Computed values

| compound | symmetry | case | theory | remark | result |
|---|---|---|---|---|---|
| orthorhombic Co2Fe3 | Fmmm, orthorhombic | +2% biaxial strain in the (100) plane, other dimensions held | MEAM (force field) | - | energy relative to the unstrained cell 11.15 meV/atom; mean in-plane stress, positive in tension 7.430 GPa |
| tetragonal BiCl6LiTl2 | P4/mmm, tetragonal | - | GGA-PBE | - | formation energy -1.26 eV/atom |
| monoclinic Se4SnZr | P2/m, monoclinic | - | optB88-vdW | - | formation energy -0.80 eV/atom |
| Ca2WMoO8 | C2 | -3.6% uniaxial strain along [010] | optB88-vdW | doubtful | mean electron effective mass 5.90 m_e |
| Ba2HfPbO6 | P4/mmm | +4.5% uniaxial strain along [100] | GGA-PBE | - | volume 16.0 Å³/atom |
| rhombohedral As2In7Sb5 | R3m, rhombohedral | - | DFT-LDA | - | volume 32.0 Å³/atom |
| cubic MoNiSe6Sr2 | Fm-3m, cubic | - | RPBE | - | net magnetic moment 0.15 μB/atom |
| monoclinic HfN6Nb4Ta | Pm, monoclinic | -1.2% uniaxial strain along [010] | GGA-PBEsol | doubtful: it relaxed to a cell whose proportions differ from the given one's by over 8% | calculated band gap 0.00 eV |
| trigonal Mg5PbSeTe5 | P3m1, trigonal | - | RPBE | - | calculated smallest direct gap 1.810 eV |
| cubic C2NbTa | Fd-3m, cubic | - | GGA-PBEsol | - | density 11.27 g/cm³; mean distance to the nearest neighbour 2.217 Å; lattice constant a 8.888 Å |
| monoclinic Ge2SSe3 | C2, monoclinic | +0.8% uniaxial strain along [001] | r2SCAN meta-GGA | - | static dielectric constant 8.9 |
| rhombohedral MgO2Zn | R-3m, rhombohedral | - | SevenNet-0 (machine-learned potential) | - | energy relative to the Cm structure 33.66 meV/atom |
| MgHgSeTe | Pmm2 | - | PET-OMat-S (machine-learned potential) | - | shear modulus (Hill average) 13.68 GPa; Young's modulus (Hill average) 36.65 GPa; Poisson's ratio (Hill average) 0.339; longitudinal speed of sound in a polycrystal 3.173 km/s; transverse speed of sound in a polycrystal 1.566 km/s; elastic Debye temperature 164.7 K |
| MgAg2 | Cmcm | at 12 GPa | PBE+D3(BJ) | - | density of states within about 0.2 eV of the Fermi level 0.295 states/eV per atom |
| monoclinic SSe3TaW | Pm, monoclinic | +3% uniaxial strain along [100] | r2SCAN+D3(BJ) | - | longest distance from W to its first shell of neighbours 2.585 Å; mean transverse strain -0.535 % |
| trigonal CdS2Zn | P3m1, trigonal | - | GGA-PBE | - | energy relative to the R3m structure 1.31 meV/atom |
| HfS3 | P21/m | +4.5% biaxial strain in the (001) plane | r2SCAN+rVV10 | - | energy relative to the unstrained cell 37.00 meV/atom; mean in-plane stress, positive in tension 6.106 GPa |
| orthorhombic BC3Mo6 | Amm2, orthorhombic | - | PET-OMAD-S (machine-learned potential) | without LO-TO splitting | highest zone-center phonon frequency 575 cm-1 |
| fcc titanium | - | -3% biaxial strain in the (110) plane | EAM (force field) | - | energy relative to the unstrained cell 17.75 meV/atom; mean in-plane stress, positive in tension -4.941 GPa |
| monoclinic Ge2NiSi2Ti | C2, monoclinic | - | GGA-PBEsol | - | calculated band gap 0.00 eV |
| La2YAlO6 | P3m1 | - | SevenNet-l3i5 (machine-learned potential) | - | formation energy -3.03 eV/atom |
| tetragonal Ba4O15PbTi5 | P4/mmm, tetragonal | -1.5% uniaxial strain along [110] | MACE-MPA-0 (machine-learned potential) | - | volume 12.9 Å³/atom |
| hexagonal BLiZn3 | P6/mmm, hexagonal | - | PW91 | - | calculated band gap 0.00 eV |
| orthorhombic NbO5Ta | Cmcm, orthorhombic | at 8 GPa | GGA-PBE | - | density 5.151 g/cm³; mean distance to the nearest neighbour 1.872 Å; shortest distance from Ta to its first shell of neighbours 1.833 Å; longest distance from Ta to its first shell of neighbours 1.988 Å; change in volume -14.97 % |